Calculated properties

Au3Sn2Ge2(0 0 1) slab [C2/m, No. 12], 12.5 Å thick; MGGAC; work function 4.67 eV
InSnTe [R-3m, No. 166], ultrathin sheet, 2 ML; rev-vdW-DF2; work function 4.95 eV
TiPdNiSn(1 1 0) slab [F-43m, No. 216], 8.8 Å thick; DFT-HSE06; work function 4.39 eV
Rh3Ga2Al2 [R-3m], (0001) surface, 20.2 Å film; DFT (LDA); work function 4.83 eV
Mg4In3Ga2, (110) slab, film thickness ~8 Å, plane indexed on the ordered lattice; DFT-PBEsol; work function 3.98 eV
MoPt2Ag(1 1 0) slab [P4/mmm, No. 123], 7.9 Å thick; r²SCAN+SOC; work function 4.76 eV
Ru4PdSi5(1 1 0) slab [P4/mmm, No. 123], 6.2 Å thick; DFT-HSE06; work function 4.91 eV
SrAg2GaGe(1 0 0) slab [I4mm, No. 107], 4.5 Å thick; DFT-r2SCAN; work function 3.69 eV
NbPtSi(1 1 0) slab [Pnma, No. 62], 6.6 Å thick; DFT-r2SCAN; work function 4.41 eV
Ba6Mg2In [Fmmm], (100) surface, 12.1 Å film; r²SCAN+SOC; work function 2.49 eV
Ta5WRu4(1 1 0) slab [P4/mmm, No. 123], 6.8 Å thick; DFT-PBEsol; work function 4.71 eV
USbSe [P4/nmm], (100) surface, 10.2 Å film; DFT (LDA); work function 4.09 eV
TaRhAl2(1 1 0) slab [P4/mmm, No. 123], 12.4 Å thick; DFT-HSE06; work function 4.41 eV
BaAuSn, (100) slab, around 10 Å in thickness, indices relative to the ordered structure's axes, outermost Sn exchanged for Pb; DFT-HSE06; work function 3.14 eV
Ir8Cu(1 0 0) slab [I4/mmm, No. 139], 12.1 Å thick; r²SCAN+SOC; work function 4.86 eV
In2GeSTe2(1 1 0) slab [I4mm, No. 107], 8.9 Å thick; DFT-r2SCAN (remark: doubtful: the cell's symmetry or starting geometry may have kept it from a lower structure); work function 4.35 eV